PBEsol on r2SCAN+rVV10 geometries predicts that the W/o-Hf0.5Zr0.5O2/W stack in short circuit ((001)-oriented Pca2_1 film, (110)-oriented metal) (8 cation planes thick, ordered alloy, bcc W strained to fit the film, single domain, polarization counted from cubic fluorite, with Ga in place of all the outermost cations and 1/2 O removed for each outermost cation at its top interface, at the bottom electrode) (remark: the same calculation in r2SCAN+rVV10 missed its lab check; an interface reacted; includes any change in the interface's bonding) has a change in the electron barrier on polarization switching (pointing away from the electrode minus toward it) of -0.43 eV.

HSE06 on r2SCAN geometries gives an O atom (bonded to 2 In and 1 Ga; 3.99 Å from the defect) at interstitial H (charge +1; as a hydroxyl; nearest metals In at 2.4 Å, In at 2.4 Å, In at 2.8 Å, In at 2.9 Å and In at 2.9 Å) in a-In-Ga-O (cation ratio In:Ga = 3:1) (remark: such values missed their lab check; a learned potential made the glass; the sign means little, as η is near 1) a quadrupole coupling C_Q of ¹⁷O of 4.12 MHz.

DD-PBE0 on HSE06 geometries gives a Tc-for-Al substitution (Tc_Al) in alpha-Al2O3 (space group R-3c) (charge +3, spin 1/2, about C1 symmetry, nucleus: O with 3 Al at 1.92 to 2.10 Å and 1 Tc at 1.97 Å, 1.97 Å from the atom with the most spin) an isotropic ¹⁷O hyperfine coupling a of -5.35 MHz, an axial ¹⁷O hyperfine coupling b (A∥ = a + 2b) of -8.43 MHz, a quadrupole coupling eQVzz/h of ¹⁷O of 3.60 MHz and a net spin on the atom (in its Voronoi cell) of 0.046 electrons.

PW6B95-D3(BJ)//ωB97X-D3(BJ) gives the pre-reactive complex of the abstraction SiH3N(CH3)2 + Br → SiH3N(CH2)(CH3) + HBr in the gas phase (doublet) (remark: not checked against measurements) an enthalpy at 298 K relative to the separated reactants of -61.6 kJ/mol.

r2SCAN meta-GGA predicts that wurtzite ZnS with Cd on 8.33% of the cation sites (stress-free, one quasi-random Zn44Cd4S48 cell) (remark: not checked against measurements) has a lattice constant a of 3.836 Å and a lattice constant c of 6.290 Å.

r2SCAN+rVV10//rev-vdW-DF2 predicts that acac* + N2H4* → Hacac* + NH2NH* on Rh(100) (Hacac: acetylacetone (enol), acac: acetylacetonate) (remark: the same calculation in rev-vdW-DF2 missed its lab check; a lower minimum lies just before the saddle) has an activation barrier from the separately adsorbed reactants of 0.42 eV.

ωB97M-V/SMD//B3LYP-D4 predicts that the attack of aqueous HF2⁻, accompanied by NH4⁺, that breaks the Ge–Ge bond of the Ge cluster model GeH(GeH3)(OH)-GeH3 (3 further explicit waters, etchant at 1 mol/L, its parts already together, direct path with no adduct) (remark: this method missed its lab check; a lower path may exist; ωB97M-V's barriers for Ge and SiGe are far above those from measured etch rates) has a Gibbs energy barrier at 25 °C (largest rise from the reactants or any minimum reached first) of 137.0 kJ/mol and a log10 of the Eyring rate per bond in s⁻¹ (25 °C, 1 mol/L of preassociated etchant) of -11.2.

rev-vdW-DF2 predicts that an ordered monolayer of the thiol C12H26S (R-SH → RS* + ½ H2, R = dodecyl) on clean Co(0001) (remark: this kind of calculation missed its lab check) has a packing density with the lowest energy per molecule (out of 3.81, 4.76 and 5.44) of 5.44 molecules/nm².

ωB97M-V//ωB97X-D3(BJ) gives the gas-phase ion-pair formation e⁻ + Co(CO)(NO)(NMe3) → Co(CO)(NMe3)⁺ + NO⁻ + e⁻ (remark: not checked against measurements; spin-contaminated) a thermochemical threshold energy at 0 K of 7.00 eV.

rev-vdW-DF2 gives the reaction Mo((CH3)3CN)2(N(CH3)2)2* → Mo(CH3C(CH2)(CH3)N)((CH3)3CN)(N(CH3)2)2* + H* on Mo(110) precovered with 4.6 CO per nm² (1.75 nm² cell) (remark: this method missed its lab check on clean surfaces' barriers) an activation barrier from the adsorbed reactant of 0.70 eV and an energy of the transition state less that on the clean surface, both relative to the gas of -0.08 eV.

harmonic transition-state theory on optB88-vdW//rev-vdW-DF2 predicts that the reaction PtO(MeCp)* → PtO* + (MeCp)* on Pt(111) (remark: the same calculation in rev-vdW-DF2 missed its lab check on barriers; the barrier may be far too high, as the path may not begin at the reactant's lowest pose) has a log10 of the backward rate constant in s⁻¹ (300 °C, per site at unit coverages) of 5.5.

HSE06 hybrid DFT gives Ir on Si's site in 4H-SiC (space group P63mc) (4H polytype, charge -2, spin 3/2, on the hexagonal site of Si, about C3v symmetry, nucleus: Ir with 4 C at 2.06 to 2.08 Å, part of the defect and with the most spin) a net spin on the atom (in its Voronoi cell) of 1.290 electrons, a net s spin on the atom (in its PAW sphere) of 0.064 electrons, a net p spin on the atom (in its PAW sphere) of 0.059 electrons and a net d spin on the atom (in its PAW sphere) of 0.916 electrons.